| Crystal | System | Functional | Remark | Surface excess stress parallel to the cell edge of length 6.08 Å (positive values indicate tension) [N/m] | Surface stress ⊥ 6.08 Å cell edge (+ tensile, − compressive) [N/m] | Magnitude of the surface shear stress along the 6.08 Å cell edge [N/m] |
|---|---|---|---|---|---|---|
| isolated slab of 6 cation layers cut parallel to the (001) plane of β-Ga<sub>2</sub>O<sub>3</sub> (space group C2/m) | indexed on a 12.2 × 3.0 × 5.8 Å cell, 2×1 cell, with 1 × (O added as a peroxide) on each face per 37 Å² cell | r²SCAN+rVV10 | not checked against measurements | 3.45 | 2.74 | 0.07 |